Compound  Space group  Case  Method  Remark  Result  lab value
rhombohedral Co3NiSi4  R3  Mn-for-Ni substitution (MnNi), 1/4 substitution  PBE  -  DOS within ~0.4 eV of EF 0.364 states/eV per atom  -
cubic Co3Fe4Ni  Im-3m  Zn-for-Ni substitution (ZnNi), 1/4 substitution  r2SCAN+rVV10  -  DOS within ~0.4 eV of EF 0.622 states/eV per atom; degree of spin polarisation around EF -57.32 %; M_tot per cell 72.73 μ_B; maximum site-projected spin moment 3.103 μ_B  -
trigonal SSe3TaW  P3m1  As-for-Se substitution (AsSe) (site 2 of 3), 1/12 substitution  PBE+D3(BJ)  -  DOS within ~0.4 eV of EF 0.413 states/eV per atom  -
orthorhombic AlMoW2  Imm2  -  r2SCAN+rVV10  -  DOS within ~0.4 eV of EF 0.593 states/eV per atom  -
rhombohedral CoPtSi4  R-3m  Fe-for-Co substitution (FeCo), 1/4 substitution  PBE  -  DOS within ~0.4 eV of EF 0.262 states/eV per atom  -
hexagonal B2Ir3Th  P6/mmm  -  PBEsol  -  DOS within ~0.4 eV of EF 0.392 states/eV per atom  -
hexagonal CuSbSr  P6_3/mmc  neutral Sb-on-Cu antisite (SbCu), calculated in a cell of 24 atoms  r2SCAN  -  DOS within ~0.4 eV of EF 0.154 states/eV per atom  -
rhombohedral Ge2SiSn  R3m  In-for-Si substitution (InSi) (site 2 of 2), 1/8 substitution  LDA  -  DOS within ~0.4 eV of EF 0.120 states/eV per atom  -
rhombohedral HfN4TiZr2  R3m  -  PBE  -  DOS within ~0.4 eV of EF 0.358 states/eV per atom  -
rhombohedral CdGe2Li2Sn  R3m  -  PBE  -  DOS within ~0.4 eV of EF 0.183 states/eV per atom  -
TaNbSeSTe2  P3m1  -  r2SCAN+rVV10  -  DOS within ~0.4 eV of EF 0.699 states/eV per atom  -
trigonal S2Se2TaW  P3m1  P-for-S substitution (PS) (next to 3 W), 1/8 substitution  r2SCAN+D3(BJ)  -  DOS within ~0.4 eV of EF 0.411 states/eV per atom  -
trigonal Al3N2P  P3m1  -  r2SCAN  -  DOS within ~0.4 eV of EF 0.092 states/eV per atom  -
rhombohedral C2Hf3N2Ti  R3m  neutral Hf vacancy (VHf) (site 3 of 3), calculated in a cell of 32 atoms  LDA  -  DOS within ~0.4 eV of EF 0.184 states/eV per atom  -
orthorhombic FeNi  Fmmm  -  WC  -  DOS within ~0.4 eV of EF 0.914 states/eV per atom; degree of spin polarisation around EF -44.97 %; maximum site-projected spin moment 2.675 μ_B  Fe0.5Ni0.5 (alloy, Fm-3m): ordered moment = 2.54 μB (single crystal, for Fe, 300 K, disordered, neutron scattering)
YBCO (YBa2Cu3O7)  -  -  r2SCAN  doubtful  DOS within ~0.4 eV of EF 0.280 states/eV per atom  -
hexagonal zirconium monocarbide (ZrC)  P6_3/mmc  -  PBE  -  DOS within ~0.4 eV of EF 0.116 states/eV per atom  -
Si5C4Ge  Cm  -  r2SCAN+D3(BJ)  -  DOS within ~0.4 eV of EF 0.091 states/eV per atom  -
orthorhombic AgCu2Ni3Sn2  Cmmm  neutral Sn vacancy (VSn) (site 1 of 2), calculated in a cell of 32 atoms  r2SCAN  -  DOS within ~0.4 eV of EF 0.510 states/eV per atom  -
monoclinic C2NNbTaV  Pm  -  PBEsol  -  DOS within ~0.4 eV of EF 0.482 states/eV per atom; E_mix (ref. TaNbVN3 and TaNbVC3, both P-6) 0.914 meV per atom  -
trigonal CHfN2Ti2  P-3m1  neutral N self-interstitial (N_i), calculated in a cell of 24 atoms  TPSS  -  DOS within ~0.4 eV of EF 0.260 states/eV per atom  -
tetragonal Al4Sr  I4/mmm  Zr-for-Sr substitution (ZrSr), 1/5 substitution  LDA (VWN)  -  DOS within ~0.4 eV of EF 0.443 states/eV per atom  -
monoclinic GeNi6Pt2Si3  Pm  -  rev-vdW-DF2  -  DOS within ~0.4 eV of EF 0.382 states/eV per atom  -
orthorhombic Ge3Ni2Pd3V  Amm2  -  PBEsol  -  DOS within ~0.4 eV of EF 0.693 states/eV per atom; degree of spin polarisation around EF 0.77 %; maximum site-projected spin moment 1.074 μ_B  -